First-principles data

When Co1 Fe3 (P4₂/mmc, No. 131) is calculated with r2SCAN, the largest local moment is 2.88 μ_B, the Js is 2.49 T, the abs(P(EF)) is 17 % and the FM stabilisation energy against the most favourable competing order is 193 meV per magnetic atom. Measurements on Co1 Fe3 (phase not stated) find a saturation magnetisation of 2.504 T (298 K).
When O6 Sc1 Ti2 V1 (R3, No. 146) is calculated with r2SCAN, the largest local moment is 1.93 μ_B, the Js is 0.00 T and the FM stabilisation energy against the most favourable competing order is -28 meV per magnetic atom.
We ran r2SCAN on Na7 O28 Ti12 (Pm, No. 6) (remark: the magnetic order is undecided) and found that its largest local moment is 0.66 μ_B, its Js is 0.02 T and its FM stabilisation energy against the most favourable competing order is 0.0 meV per magnetic atom.
We ran r2SCAN+rVV10 on Au7 F48 Pb1 Sb7 Tc1 (P1, No. 1) (remark: the magnetic order is undecided) and found that its largest local moment is 1.64 μ_B, its Js is 0.04 T and its FM stabilisation energy against the most favourable competing order is 0.0 meV per magnetic atom.
We ran OFR2 on L10 MnGa (P4/mmm) and found that its largest local moment is 2.59 μ_B, its Js is 1.14 T, its abs(P(EF)) is 24 % and its FM stabilisation energy against the most favourable competing order is 53 meV per magnetic atom. As measured, MnGa (L1_0, P4/mmm) has a saturation magnetisation of 0.78 T.
We ran r2SCAN+U on CaNdNiTaO6 (P-1) (remark: 4f moments left out) and found that its largest local moment is 1.71 μ_B, its Js is 0.00 T and its FM stabilisation energy against the most favourable competing order is -6 meV per magnetic atom.
When Hg1 Ni1 Pd5 Ru1 Sc8 (P4/nmm, No. 129) is calculated with r2SCAN, the largest local moment is 0.39 μ_B, the Js is 0.03 T, the abs(P(EF)) is 1 % and the FM stabilisation energy against the most favourable competing order is 8 meV per magnetic atom.
When Rb2LaCo4Ge4 (I4/mmm) is calculated with r2SCAN+rVV10, the largest local moment is 1.25 μ_B, the Js is 0.00 T, the abs(P(EF)) is 0.00 % and the FM stabilisation energy against the most favourable competing order is -37.4 meV per magnetic atom.
We ran r2SCAN+rVV10 on Ag1 Mo2 O12 P3 (C2/c, No. 15) and found that its largest local moment is 1.07 μ_B and its Js is 0.00 T.
We ran r2SCAN on CoNiAlSi (F-43m) and found that its largest local moment is 0.86 μ_B, its Js is 0.00 T, its abs(P(EF)) is 0.00 % and its FM stabilisation energy against the most favourable competing order is -23 meV per magnetic atom.
When nickel(II) pyrovanadate (P2₁/c, No. 14) is calculated with r2SCAN+rVV10, the largest local moment is 1.61 μ_B, the Js is 0.00 T and the FM stabilisation energy against the most favourable competing order is -7 meV per magnetic atom.
When Al1 Li2 Ta1 (P4mm, No. 99) is calculated with r2SCAN, the largest local moment is 0.19 μ_B, the Js is 0.00 T, the abs(P(EF)) is 0.00 % and the FM stabilisation energy against the most favourable competing order is -13.1 meV per magnetic atom.
When RhV26N27 (P-6m2) is calculated with r2SCAN (remark: the magnetic order is undecided), the largest local moment is 0.67 μ_B, the Js is 0.04 T and the abs(P(EF)) is 7 %.
When nickel metasilicate (P2₁/c, No. 14) is calculated with r2SCAN, the largest local moment is 1.67 μ_B, the Js is 0.00 T and the FM stabilisation energy against the most favourable competing order is -3 meV per magnetic atom.
When Co5Ga2C (Cmmm) is calculated with r2SCAN (remark: the magnetic order is undecided), the largest local moment is 1.65 μ_B, the Js is 0.26 T, the abs(P(EF)) is 15 % and the FM stabilisation energy against the most favourable competing order is -17 meV per magnetic atom.
When B2 iron rhodium (Pm3̄m, No. 221) is calculated with r2SCAN, the largest local moment is 3.43 μ_B, the Js is 1.92 T, the abs(P(EF)) is 82 % and the FM stabilisation energy against the most favourable competing order is 56 meV per magnetic atom. Measurements on it find an ordered moment of 3.3 μB (CsCl type, for Fe, antiferromagnetic phase, neutron diffraction) and a saturation moment per atom of 1.85 μB (CsCl-type, polycrystal, 52.0 at.% Rh; high-temperature ferromagnetic phase, extrapolated to 0 K, magnetization).